| crystal | symmetry | method | optical reflectivity R at 450 nm [%] | optical reflectivity R at 550 nm [%] | optical reflectivity R at 633 nm [%] | optical reflectivity R at 650 nm [%] |
|---|---|---|---|---|---|---|
| tetragonal TiZr$_2$N$_3$ | I4/mmm | DFT-r2SCAN | 53 | 79 | 88 | 89 |
| orthorhombic Ga$_5$Ir$_6$Sc | Immm | DFT-r2SCAN | 44 | 44 | 48 | 48 |
| tetragonal AlPdRhZr | I-4m2 | DFT-r2SCAN | 47 | 53 | 51 | 51 |
| tetragonal Co$_2$LaGeP | I4mm | DFT-r2SCAN | 43 | 38 | 45 | 46 |
| orthorhombic Cr$_3$V | Immm | DFT-r2SCAN | 56 | 57 | 56 | 56 |
| tetragonal Ga$_7$NiLa$_2$ | I4$_1$md | DFT-r2SCAN | 57 | 58 | 57 | 57 |
| hexagonal GaAgMg | P-62m | DFT-r2SCAN | 77 | 71 | 68 | 67 |
| orthorhombic Sc$_3$As$_2$ | Pnma | DFT-r2SCAN | 38 | 33 | 28 | 28 |